DFT results

CC(O)CCO* → 2 CCO* on Mo(321) / rev-vdW-DF2 / C-C distance in the transition state (breaking bond) 1.94 Å / magnitude of the transition state's imaginary frequency (rigid slab) 388 cm-1 / net Bader charge on the adsorbate in the transition state -2.74 e / zero-point correction to the forward barrier -0.08 eV
breakdown of C2H5 already adsorbed on Ni/Si-terminated NiSi(111) into CH3* and CH2* / rev-vdW-DF2 / C-C distance in the transition state (breaking bond) 2.14 Å / magnitude of the transition state's imaginary frequency (rigid slab) 323 cm-1 / net Bader charge on the adsorbate in the transition state -0.78 e / zero-point correction to the forward barrier -0.07 eV
breakdown of CH3CH already adsorbed on platinum (111) into CH3* and CH* / rev-vdW-DF2 / C-C distance in the transition state (breaking bond) 1.89 Å / magnitude of the transition state's imaginary frequency (rigid slab) 482 cm-1 / net Bader charge on the adsorbate in the transition state -0.06 e / zero-point correction to the forward barrier -0.07 eV
surface reaction CHCHCHCC(ad) → CHCHCH(ad) + C2(ad) on Si-terminated MoSi2(10-11) (hexagonal phase) / rev-vdW-DF2 / C-C distance in the transition state (breaking bond) 2.33 Å / magnitude of the transition state's imaginary frequency (rigid slab) 270 cm-1 / net Bader charge on the adsorbate in the transition state -4.46 e / zero-point correction to the forward barrier -0.13 eV
chain-breaking step C6* → 2 CCC* on the Si-terminated NbSi2(10-12) slab, chain-C6: a chain of bare carbon atoms / rev-vdW-DF2 (remark: the surface itself rearranges) / C-C distance in the transition state (breaking bond) 1.98 Å / magnitude of the transition state's imaginary frequency (rigid slab) 463 cm-1 / net Bader charge on the adsorbate in the transition state -4.28 e / zero-point correction to the forward barrier -0.10 eV
carbon-depositing step CH2C* → CH2* + C* on mixed hafnium/nitrogen-terminated HfN(100) / rev-vdW-DF2 (remark: the program warned about an electronic state; the barrier may be too low, as DFT didn't follow the whole path) / C-C distance in the transition state (breaking bond) 2.41 Å / magnitude of the transition state's imaginary frequency (rigid slab) 208 cm-1 / net Bader charge on the adsorbate in the transition state -1.35 e / zero-point correction to the forward barrier -0.05 eV
breakdown of CHCC already adsorbed on tungsten (110) into CH* and C2* / rev-vdW-DF2 / C-C distance in the transition state (breaking bond) 1.90 Å / magnitude of the transition state's imaginary frequency (rigid slab) 427 cm-1 / net Bader charge on the adsorbate in the transition state -2.14 e / zero-point correction to the forward barrier -0.05 eV
C2H6(ads) → 2 CH3(ads) on NiAl(110) with Al/Ni termination / rev-vdW-DF2 (remark: the surface itself rearranges) / C-C distance in the transition state (breaking bond) 2.04 Å / magnitude of the transition state's imaginary frequency (rigid slab) 501 cm-1 / net Bader charge on the adsorbate in the transition state -0.15 e / zero-point correction to the forward barrier -0.13 eV
dissociation of adsorbed CH3CC to adsorbed CH3C and C on the Ru/Si termination of CsCl-type RuSi(110) / rev-vdW-DF2 (remark: a much lower path may exist) / C-C distance in the transition state (breaking bond) 1.95 Å / magnitude of the transition state's imaginary frequency (rigid slab) 260 cm-1 / net Bader charge on the adsorbate in the transition state -2.28 e / zero-point correction to the forward barrier -0.06 eV
breakdown of CH2CHCHCHCHCHCC already adsorbed on copper (111) into CHCHCHCC* and CH2CHCH* / rev-vdW-DF2 / C-C distance in the transition state (breaking bond) 2.18 Å / magnitude of the transition state's imaginary frequency (rigid slab) 274 cm-1 / net Bader charge on the adsorbate in the transition state -1.25 e / zero-point correction to the forward barrier -0.11 eV
breakdown of CHCHCHCHCCHC already adsorbed on rhodium (111) into CHCHCCHC* and C2H2* / rev-vdW-DF2 / C-C distance in the transition state (breaking bond) 1.99 Å / magnitude of the transition state's imaginary frequency (rigid slab) 485 cm-1 / net Bader charge on the adsorbate in the transition state -0.86 e / zero-point correction to the forward barrier -0.07 eV
dissociation step *CCHCHC → *CHCHC + *C on the (10-11) facet of Ru / rev-vdW-DF2 / C-C distance in the transition state (breaking bond) 2.07 Å / magnitude of the transition state's imaginary frequency (rigid slab) 503 cm-1 / net Bader charge on the adsorbate in the transition state -1.25 e / zero-point correction to the forward barrier -0.07 eV
CH2C(C)CH2* → CH2CC* + CH2* on Al-terminated RuAl(100) / rev-vdW-DF2 / C-C distance in the transition state (breaking bond) 2.25 Å / magnitude of the transition state's imaginary frequency (rigid slab) 382 cm-1 / net Bader charge on the adsorbate in the transition state -2.88 e / zero-point correction to the forward barrier -0.12 eV
CHCHCCH(ads) → C2H2(ads) + CHC(ads) on IrSi(011) with Si termination, axes b < a < c / rev-vdW-DF2 / C-C distance in the transition state (breaking bond) 2.21 Å / magnitude of the transition state's imaginary frequency (rigid slab) 300 cm-1 / net Bader charge on the adsorbate in the transition state -1.62 e / zero-point correction to the forward barrier -0.13 eV
the reaction CH2CH* → CH2* + CH* on Ni-terminated δ-Ni2Si(100) (axes b < a < c) / rev-vdW-DF2 / C-C distance in the transition state (breaking bond) 2.05 Å / magnitude of the transition state's imaginary frequency (rigid slab) 349 cm-1 / net Bader charge on the adsorbate in the transition state -1.34 e / zero-point correction to the forward barrier -0.11 eV
breakdown of CH3CCCCH2 already adsorbed on Al/Rh-terminated RhAl(110) into CH3CC* and CH2C* / rev-vdW-DF2 / C-C distance in the transition state (breaking bond) 1.91 Å / magnitude of the transition state's imaginary frequency (rigid slab) 424 cm-1 / net Bader charge on the adsorbate in the transition state -1.26 e / zero-point correction to the forward barrier -0.06 eV
the reaction CCHCHCCCO* → CCHCHCC* + CO* on Ir(211) / rev-vdW-DF2 / C-C distance in the transition state (breaking bond) 1.79 Å / magnitude of the transition state's imaginary frequency (rigid slab) 365 cm-1 / net Bader charge on the adsorbate in the transition state -0.90 e / zero-point correction to the forward barrier -0.07 eV
scission of surface-bound CH3C into surface-bound CH3 and a carbon adatom on the Si termination of TaSi2(10-12) / rev-vdW-DF2 (remark: the surface itself rearranges) / C-C distance in the transition state (breaking bond) 2.08 Å / magnitude of the transition state's imaginary frequency (rigid slab) 490 cm-1 / net Bader charge on the adsorbate in the transition state -1.63 e / zero-point correction to the forward barrier -0.11 eV
scission of surface-bound CH2C into surface-bound CH2 and a carbon adatom on the Al termination of Al3Ta(110) / rev-vdW-DF2 / C-C distance in the transition state (breaking bond) 2.50 Å / magnitude of the transition state's imaginary frequency (rigid slab) 18 cm-1 / zero-point correction to the forward barrier -0.11 eV
breakdown of CCHCCHC already adsorbed on cobalt (0001) into CCHC* and CHC* / rev-vdW-DF2 (remark: the barrier may be too low, as DFT didn't follow the whole path) / C-C distance in the transition state (breaking bond) 2.08 Å / magnitude of the transition state's imaginary frequency (rigid slab) 70 cm-1 / net Bader charge on the adsorbate in the transition state -1.54 e / zero-point correction to the forward barrier -0.08 eV
reaction C2* → 2 C* on Si-terminated tetragonal WSi2(112) / rev-vdW-DF2 (remark: the surface itself rearranges) / C-C distance in the transition state (breaking bond) 2.17 Å / magnitude of the transition state's imaginary frequency (rigid slab) 346 cm-1 / net Bader charge on the adsorbate in the transition state -3.01 e / zero-point correction to the forward barrier -0.05 eV
breakdown of CHCHCHCHCCH already adsorbed on Al-terminated θ-CuAl2(001) into co-products CHCHCHCCH* and CH* / rev-vdW-DF2 (remark: the surface itself rearranges) / C-C distance in the transition state (breaking bond) 2.17 Å / magnitude of the transition state's imaginary frequency (rigid slab) 426 cm-1 / net Bader charge on the adsorbate in the transition state -4.32 e / zero-point correction to the forward barrier -0.08 eV
cyclo[C(CH2CH3)(O)CHCHCHCH]* → CH3CH2C(O)CHCHCHCH* on Ni(111) / rev-vdW-DF2 / C-C distance in the transition state (breaking bond) 1.99 Å / magnitude of the transition state's imaginary frequency (rigid slab) 273 cm-1 / net Bader charge on the adsorbate in the transition state -0.87 e / zero-point correction to the forward barrier -0.07 eV
CHCHCHCHCHC* → CHCHCHC* + C2H2* on Al-terminated γ-TiAl(110) / rev-vdW-DF2 / C-C distance in the transition state (breaking bond) 2.25 Å / magnitude of the transition state's imaginary frequency (rigid slab) 265 cm-1 / net Bader charge on the adsorbate in the transition state -4.41 e / zero-point correction to the forward barrier -0.06 eV